We ran r²SCAN+SOC on Lu on the Y site in Y3Sc2Sb3 (No. 193) (1 in 12) and found that its density of states within about 0.4 eV of the Fermi energy is 0.758 states/eV per atom. We ran r²SCAN on Co on the Ni site in Rb2NaNiF6 (No. 225) (1 in 4) (remark: doubtful: the cells may differ in a second way, such as a distortion that only some of them made, so their differences needn't come from the stated change) and found that its density of states within about 0.4 eV of the Fermi energy is 0.215 states/eV per atom and its spin polarization near E_F is -94.51 %. When Ta substituting for W in WAs2 (C2/m) (16.7% Ta) is calculated with r²SCAN+rVV10, the density of states within about 0.4 eV of the Fermi energy is 0.397 states/eV per atom. We ran HSE on tetra-auricupride (AuCu) and found that its density of states within about 0.4 eV of the Fermi energy is 0.238 states/eV per atom. We ran TM on a neutral Pd vacancy (12-fold site) in CaYPd8B2 (P-31m) (36-atom cell) and found that its density of states within about 0.4 eV of the Fermi energy is 0.322 states/eV per atom. When Si on the Ge site in PdNiGe (No. 129) (1 in 8) is calculated with WC, the density of states within about 0.4 eV of the Fermi energy is 0.228 states/eV per atom. We ran r²SCAN on Cu substituting for Cr in WMo3CrC5 (Amm2) (1 in 5) and found that its density of states within about 0.4 eV of the Fermi energy is 0.271 states/eV per atom. We ran BEEF-vdW on a neutral Hf antisite on the Fe site in ordered Hf0.5Ti0.5FeIrGa (No. 115) (32-atom cell) and found that its density of states within about 0.4 eV of the Fermi energy is 0.383 states/eV per atom, its spin polarization near E_F is 34.32 %, its net magnetic moment of the simulation cell (spin only) is 2.042 Bohr magnetons and its highest spin moment of any atom is 0.398 Bohr magnetons. We ran r²SCAN on Zr4Fe2As3 (No. 38) and found that its density of states within about 0.4 eV of the Fermi energy is 0.567 states/eV per atom, its spin polarization near E_F is -30.68 %, its Hill shear modulus is 76.03 GPa, its polycrystalline Young's modulus (Hill) is 192.4 GPa, its highest spin moment of any atom is 2.459 Bohr magnetons and its Poisson's ratio (Voigt–Reuss–Hill average) is 0.265. When Sn on the Ta site in TaNb2MoC2 (No. 156) (1 in 4) is calculated with r²SCAN+rVV10, the density of states within about 0.4 eV of the Fermi energy is 0.348 states/eV per atom. We ran BEEF-vdW on CoPtNi3Al5 (No. 99) and found that its density of states within about 0.4 eV of the Fermi energy is 0.461 states/eV per atom. We ran GGA-PBEsol on Ni on the Pd site in Hf2PdCu2 (No. 127) (1 in 6) and found that its density of states within about 0.4 eV of the Fermi energy is 0.786 states/eV per atom. We ran r²SCAN on LaYSbO2 (No. 107) and found that its density of states within about 0.4 eV of the Fermi energy is 0.154 states/eV per atom. We ran optB86b-vdW on Cu on the Pt site (next to 1 Ge, 6 Pt and 3 Si) in ordered Pt2Ge0.2Si0.8 (No. 12) (10% Cu) and found that its density of states within about 0.4 eV of the Fermi energy is 0.305 states/eV per atom. When Cd2SnGeAs4 (I-42m) is calculated with HSE, the density of states within about 0.4 eV of the Fermi energy is 0.064 states/eV per atom. When a neutral Mg antisite on the Pd site in Mg3Y3PtPd2 (No. 157) (54-atom cell) is calculated with LAK, the density of states within about 0.4 eV of the Fermi energy is 0.684 states/eV per atom. We ran r²SCAN on Sn on the Cr site in CrCo2Ni9 (No. 123) (1 in 4) and found that its density of states within about 0.4 eV of the Fermi energy is 1.080 states/eV per atom, its spin polarization near E_F is -47.40 %, its net magnetic moment of the simulation cell (spin only) is 44.79 Bohr magnetons and its highest spin moment of any atom is 2.779 Bohr magnetons. When a neutral N vacancy (site 2 of 4) in V3Mo5N8 (P2/m) (32-atom cell) is calculated with optB88-vdW, the density of states within about 0.4 eV of the Fermi energy is 0.408 states/eV per atom. We ran GGA-PBEsol on Ge on the Si site (3-fold site) in Sc3Cu4Si4 (No. 12) (1 in 12) and found that its density of states within about 0.4 eV of the Fermi energy is 0.264 states/eV per atom. When a neutral Rh antisite on the Sb site (4-fold site) in Sr2Rh4GeSb3 (No. 115) (30-atom cell) is calculated with r²SCAN, the density of states within about 0.4 eV of the Fermi energy is 0.626 states/eV per atom. When a neutral N interstitial defect in Mg4La2PdAu (No. 38) (32-atom cell) is calculated with GGA-PBEsol, the density of states within about 0.4 eV of the Fermi energy is 0.598 states/eV per atom. We ran SG4 on Ru on the Co site in Hf4CoBi2 (No. 15) (1 in 4) and found that its density of states within about 0.4 eV of the Fermi energy is 0.773 states/eV per atom. We ran r²SCAN+rVV10 on As on the Si site in Ta3Si2 (No. 127) (1 in 12) and found that its density of states within about 0.4 eV of the Fermi energy is 0.503 states/eV per atom. We ran HSE on Eu on the Ba site in BaAuZn2Ga (No. 107) (1 in 5) and found that its density of states within about 0.4 eV of the Fermi energy is 0.400 states/eV per atom, its spin polarization near E_F is 0.61 %, its net magnetic moment of the simulation cell (spin only) is 7.483 Bohr magnetons and its highest spin moment of any atom is 7.013 Bohr magnetons. We ran GGA-PBEsol on Hf on the Sc site in Sc4Rh7Ge6 (No. 229) (1 in 8) and found that its density of states within about 0.4 eV of the Fermi energy is 0.424 states/eV per atom. We ran r²SCAN on a neutral Pu monovacancy in C15 PuPt2 (24-atom cell) and found that its density of states within about 0.4 eV of the Fermi energy is 1.316 states/eV per atom, its spin polarization near E_F is 58.27 %, its net magnetic moment of the simulation cell (spin only) is 36.45 Bohr magnetons and its highest spin moment of any atom is 5.195 Bohr magnetons. When Pt on the Rh site in HfRhNi4 (No. 216) (1 in 4) is calculated with vdW-DF2, the density of states within about 0.4 eV of the Fermi energy is 1.482 states/eV per atom. We ran r²SCAN+SOC on a neutral In antisite on the Ca site in CaIn2Bi (No. 123) (32-atom cell) and found that its density of states within about 0.4 eV of the Fermi energy is 0.439 states/eV per atom. When MgPt5Ga (No. 123) is calculated with GGA-PBEsol, the density of states within about 0.4 eV of the Fermi energy is 0.766 states/eV per atom. When MnFe5Al6 (Cmmm) is calculated with GGA-PBEsol, the density of states within about 0.4 eV of the Fermi energy is 1.059 states/eV per atom, the spin polarization near E_F is -50.72 %, the Hill shear modulus is 98.86 GPa, the polycrystalline Young's modulus (Hill) is 251.2 GPa, the highest spin moment of any atom is 2.371 Bohr magnetons and the Poisson's ratio (Voigt–Reuss–Hill average) is 0.271. We ran GGA-PBEsol on a neutral N interstitial in TaVN (P3m1) (27-atom cell) and found that its density of states within about 0.4 eV of the Fermi energy is 0.555 states/eV per atom. When Sr2IrAuC (P4/mmm) is calculated with r²SCAN+SOC, the density of states within about 0.4 eV of the Fermi energy is 0.336 states/eV per atom.